DFT (PBEsol) run on TlFe₂Se₂ (I4/mmm, #139) (remark: doubtful: it relaxed to a cell whose proportions differ from the given one's by over 8%) finished: density of states within about 0.4 eV of the Fermi energy = 0.626 states/eV per atom, spin polarization near the Fermi level = 12.32 %, largest on-site spin moment = 2.598 Bohr magnetons
DFT (PBEsol) run on In₆Rh (P4/mmm, #123), neutral V_In (site 1 of 3), 28-atom supercell, Rh-rich conditions finished: ΔEf = 0.03 eV
mTASK run on AlCuPtTi (F-43m, #216), (110) facet, film 10.8 angstroms in thickness finished: workfunction = 3.91 eV
HSE06 hybrid DFT run on ZnAuLaAs₂ (P3m1, #156), (11-20) facet, film 6.5 angstroms in thickness finished: computed min. direct gap = 1.204 eV
HSE06 hybrid DFT run on Ag4CuZn5 (P4/mmm), (110) surface, 8.4 Å film (remark: doubtful: it includes the strain energy of another functional's geometry) finished: specific surface energy = 0.98 J/m²
RS-DDH run on TaBi₂NaO₆ (R3, #146), neutral V_Ta, supercell size: 40 atoms finished: computed width of the largest electronic gap close to EF = 2.095 eV, computed gap between the highest occupied and lowest unoccupied levels = 0.000 eV, total magnetization of the cell = 1 Bohr magnetons, largest on-site spin moment = 0.057 Bohr magnetons
r2SCAN meta-GGA run on AuPtSc (I4mm, #107) finished: density of states within about 0.4 eV of the Fermi energy = 0.433 states/eV per atom
HSE06 hybrid DFT run on Ga₄PdPtSc₂, slab model of the (010) surface, ≈8-Å-thick layer, indices in the ordered crystal's lattice basis finished: computed bandgap energy = 0.00 eV
r2SCAN meta-GGA run on InRh₄Ti₂Hf (C2/m, #12) (remark: doubtful: the cells may differ in a second way, such as a distortion that only some of them made, so their differences needn't come from the stated change) finished: lattice parameter a = 8.116 angstrom, b = 4.275 angstrom, c-axis length = 8.157 angstrom
r2SCAN meta-GGA run on Pt₂YMg (P4/mmm, #123), (110) facet, film 4.9 angstroms in thickness finished: density of states within about 0.2 eV of the Fermi energy = 0.496 states/eV per atom
r2SCAN meta-GGA run on Ag₂BaSiS₂Te₂ (C2, #5), (100) facet, film 10.7 angstroms in thickness finished: E_vac − E_CBM = 3.60 eV
DFT (PBEsol) run on ZnRh₄Zr₂Sc (R-3m, #166) finished: density of states within about 0.4 eV of the Fermi energy = 0.582 states/eV per atom
DFT (PBEsol) run on Al₃Ga₂N₅ (R3m, #160), neutral V_N (site 1 of 5), supercell size: 40 atoms (remark: doubtful) finished: total magnetization of the cell = 0.125 Bohr magnetons, largest on-site spin moment = 0.008 Bohr magnetons
HSE06 hybrid DFT run on IrCo8 (I4/mmm), (001) surface, 5.3 Å film (remark: doubtful: it includes the strain energy of another functional's geometry) finished: specific surface energy = 1.84 J/m²
r2SCAN meta-GGA run on Pt₃FeV₂ (Cmmm, #65), (010) facet, film 17.0 angstroms in thickness (remark: not the ground state; doubtful) finished: avg. NN distance rNN = 2.689 angstrom, film thickness (nucleus to nucleus) = 15.61 angstrom, shortest nearest-neighbor distance = 2.666 angstrom
r2SCAN meta-GGA run on Ni₂Pd₁₃ (P-1, #2), neutral Pd_Ni, 30-atom supercell, Ni-rich conditions finished: ΔEf = -0.01 eV
HSE06 hybrid DFT run on CrMo₄W₄ (Fmmm, #69), (001) facet, film 13.2 angstroms in thickness finished: density of states within about 0.2 eV of the Fermi energy = 0.563 states/eV per atom
DFT-LDA run on Cu₂Nb (I4/mmm, #139), (100) facet, film 5.4 angstroms in thickness finished: density of states within about 0.2 eV of the Fermi energy = 1.369 states/eV per atom
DFT-LDA run on AgAsO₃ (C2/m, #12), (110) facet, film 12.2 angstroms in thickness finished: E_vac − E_CBM = 6.13 eV
HSE06 hybrid DFT run on Sc₂SiSe (Cmcm, #63), (001) facet, film 5.6 angstroms in thickness (remark: doubtful: it includes the strain energy of another functional's geometry) finished: specific surface energy = 1.29 J/m²
r2SCAN meta-GGA run on RuBa₃N₃ (P6₃/m, #176), (0001) facet, film 8.2 angstroms in thickness finished: specific surface energy = 0.58 J/m²
DFT (PBEsol) run on In₄CdAs₄Se (R3m, #160) finished: formation energy from the elements = -0.26 eV per atom
r2SCAN meta-GGA run on Au₂Ti (I4/mmm, #139), Cd_Au, sublattice concentration 1/18 finished: density of states within about 0.4 eV of the Fermi energy = 0.530 states/eV per atom, spin polarization near the Fermi level = 46.12 %, total magnetization of the cell = 5.587 Bohr magnetons, largest on-site spin moment = 0.578 Bohr magnetons
PET-MAD-S 1.6 (machine-learned potential) run on AlHgCdCuS₄ (I-4, #82) finished: shear modulus (VRH average) = 23.02 GPa, VRH Young's modulus = 62.11 GPa, C11 = 87.35 GPa, C12 = 60.41 GPa, C13 = 59.71 GPa, C33 = 83.17 GPa
DFT (PBEsol) run on IrGe₄ (P3₁21, #152), Sn_Ir, sublattice concentration 1/6 finished: density of states within about 0.4 eV of the Fermi energy = 0.305 states/eV per atom
HSE03 run on IrCs₂FCl₅ (I4mm, #107), (100) facet, film 7.1 angstroms in thickness finished: computed bandgap energy = 1.34 eV
r2SCAN meta-GGA run on AlScLa₂O₆ (R3, #146) finished: lattice parameter a = 5.516 angstrom, c-axis length = 15.24 angstrom
HSE06 hybrid DFT run on HgBe₃Te₄ (P-43m, #215) finished: conduction-band effective mass = 0.17 m0
r2SCAN-L run on Ga₂SSe₂ (Imm2, #44) finished: computed width of the largest electronic gap close to EF = 1.558 eV, computed gap between the highest occupied and lowest unoccupied levels = 1.558 eV
BLYP run on InCuAu (I4mm, #107), (110) facet, film 9.6 angstroms in thickness finished: computed bandgap energy = 0.00 eV
r2SCAN meta-GGA run on CrHfN (P4/nmm, #129), Fe_Cr, sublattice concentration 1/8 (remark: doubtful: the cells may be in different spin or electronic states, so their differences needn't come from the stated change) finished: ΔE_sub = -1.23 eV
r2SCAN meta-GGA run on SnHgLa₄AgMg (Pmmm, #47) finished: ρ = 6.965 g/cm3, avg. NN distance rNN = 3.368 angstrom, lattice parameter a = 4.193 angstrom, b = 7.534 angstrom, c-axis length = 7.601 angstrom, mean separation ⟨d⟩ between magnesium and its 14 closest neighbors = 3.659 angstrom